Computed values

Task: estimate the an optimally tuned hybrid (PBE-based, with a spin-orbit correction) result for NaSbTe2 (R-3m, rhombohedral).
Answer: computed excess of the least direct gap over the band gap, by the optimally tuned hybrid 0.18 eV

Task: estimate the an optimally tuned hybrid (PBE-based, with a spin-orbit correction) result for BaLu2S4 (Pnma, orthorhombic).
Answer: computed excess of the least direct gap over the band gap, by the optimally tuned hybrid 0.00 eV

Task: estimate the an optimally tuned hybrid (PBE-based) result for MgSiO3 (magnesium metasilicate) (R32, rhombohedral).
Answer: computed excess of the least direct gap over the band gap, by the optimally tuned hybrid 0.18 eV, tuned share of exact exchange at short range 33.3 % and spread of the Wannier function that it's tuned on 0.81 Å²

Q: What does an optimally tuned hybrid (PBE-based, with a spin-orbit correction) give for LiScTe2 (R-3m, rhombohedral)?
A: The computed excess of the least direct gap over the band gap, by the optimally tuned hybrid is 0.86 eV.

Q: What does an optimally tuned hybrid (PBE-based, with a spin-orbit correction) give for Li2Lu3HfTa2O11N (P1, triclinic)?
A: The computed excess of the least direct gap over the band gap, by the optimally tuned hybrid is 0.00 eV.

Q: What does an optimally tuned hybrid (PBE-based, with a spin-orbit correction) give for SrI2Br4 (I4_1/a, tetragonal)?
A: The computed excess of the least direct gap over the band gap, by the optimally tuned hybrid is 0.03 eV.

Task: estimate the an optimally tuned hybrid (PBE-based, with a spin-orbit correction) result for chalcopyrite silver aluminum disulfide.
Answer: computed excess of the least direct gap over the band gap, by the optimally tuned hybrid 0.02 eV

Q: What does an optimally tuned hybrid (PBE-based) give for SrPrCuSe3 (Pnma, orthorhombic) (remark: 4f levels left out)?
A: The computed excess of the least direct gap over the band gap, by the optimally tuned hybrid is 0.00 eV, the tuned share of exact exchange at short range is 36.5 % and the spread of the Wannier function that it's tuned on is 2.71 Å².

Q: What does an optimally tuned hybrid (PBE-based) give for LiBC2O6 (C2, monoclinic)?
A: The computed excess of the least direct gap over the band gap, by the optimally tuned hybrid is 0.34 eV, the tuned share of exact exchange at short range is 38.0 % and the spread of the Wannier function that it's tuned on is 1.22 Å².

Task: estimate the an optimally tuned hybrid (PBE-based) result for Na3BP2O8 (C2/c, monoclinic).
Answer: computed excess of the least direct gap over the band gap, by the optimally tuned hybrid 0.00 eV, tuned share of exact exchange at short range 38.6 % and spread of the Wannier function that it's tuned on 0.83 Å²

Q: What does an optimally tuned hybrid (PBE-based, with a spin-orbit correction) give for NiAs-type barium monoxide (P6_3/mmc, hexagonal)?
A: The computed excess of the least direct gap over the band gap, by the optimally tuned hybrid is 0.00 eV.

Q: What does an optimally tuned hybrid (PBE-based, with a spin-orbit correction) give for Na3CdOF3 (P4/mmm, tetragonal)?
A: The computed excess of the least direct gap over the band gap, by the optimally tuned hybrid is 2.09 eV.

Task: estimate the an optimally tuned hybrid (PBE-based, with a spin-orbit correction) result for MgTe (magnesium telluride) (F-43m, cubic).
Answer: computed excess of the least direct gap over the band gap, by the optimally tuned hybrid 0.00 eV

Task: estimate the an optimally tuned hybrid (PBE-based, with a spin-orbit correction) result for Lu2MgSnO6 (P21/c).
Answer: computed excess of the least direct gap over the band gap, by the optimally tuned hybrid 0.00 eV

Task: estimate the an optimally tuned hybrid (PBE-based) result for KCN (potassium cyanide) (R3m, rhombohedral).
Answer: computed excess of the least direct gap over the band gap, by the optimally tuned hybrid 0.48 eV, tuned share of exact exchange at short range 45.9 % and spread of the Wannier function that it's tuned on 1.86 Å²

Task: estimate the an optimally tuned hybrid (PBE-based, with a spin-orbit correction) result for Tl2Hg3Te4 (C2/c, monoclinic).
Answer: computed excess of the least direct gap over the band gap, by the optimally tuned hybrid 0.00 eV

Task: estimate the an optimally tuned hybrid (PBE-based, with a spin-orbit correction) result for chalcopyrite CuGaS2 (I-42d).
Answer: computed excess of the least direct gap over the band gap, by the optimally tuned hybrid 0.00 eV

Q: What does an optimally tuned hybrid (PBE-based, with a spin-orbit correction) give for LiMgAs (F-43m, cubic)?
A: The computed excess of the least direct gap over the band gap, by the optimally tuned hybrid is 0.58 eV.

Task: estimate the an optimally tuned hybrid (PBE-based, with a spin-orbit correction) result for K4(SeS)(CO3) (P3m1, trigonal).
Answer: computed excess of the least direct gap over the band gap, by the optimally tuned hybrid 0.00 eV

Task: estimate the an optimally tuned hybrid (PBE-based, with a spin-orbit correction) result for LiTaO3 (lithium metatantalate) (Pnma, orthorhombic).
Answer: computed excess of the least direct gap over the band gap, by the optimally tuned hybrid 0.00 eV

Q: What does an optimally tuned hybrid (PBE-based, with a spin-orbit correction) give for SrLuAgTe3 (Cmcm, orthorhombic)?
A: The computed excess of the least direct gap over the band gap, by the optimally tuned hybrid is 0.29 eV.

Task: estimate the an optimally tuned hybrid (PBE-based, with a spin-orbit correction) result for BaPdO2 (Pnma, orthorhombic).
Answer: computed excess of the least direct gap over the band gap, by the optimally tuned hybrid 0.13 eV

Q: What does an optimally tuned hybrid (PBE-based, with a spin-orbit correction) give for RbPO3 (R3m)?
A: The computed excess of the least direct gap over the band gap, by the optimally tuned hybrid is 0.22 eV.

Task: estimate the an optimally tuned hybrid (PBE-based) result for calcite calcium carbonate (R-3c, rhombohedral).
Answer: computed excess of the least direct gap over the band gap, by the optimally tuned hybrid 0.26 eV, tuned share of exact exchange at short range 36.4 % and spread of the Wannier function that it's tuned on 1.61 Å²

Q: What does an optimally tuned hybrid (PBE-based, with a spin-orbit correction) give for cubic Cs3Sb (Fm-3m)?
A: The computed excess of the least direct gap over the band gap, by the optimally tuned hybrid is 0.28 eV.

Task: estimate the an optimally tuned hybrid (PBE-based, with a spin-orbit correction) result for LiSc2TaO6 (Pmn2_1, orthorhombic).
Answer: computed excess of the least direct gap over the band gap, by the optimally tuned hybrid 0.00 eV

Q: What does an optimally tuned hybrid (PBE-based, with a spin-orbit correction) give for Na3AgPd2Te4 (Pmn2_1, orthorhombic)?
A: The computed excess of the least direct gap over the band gap, by the optimally tuned hybrid is 0.46 eV.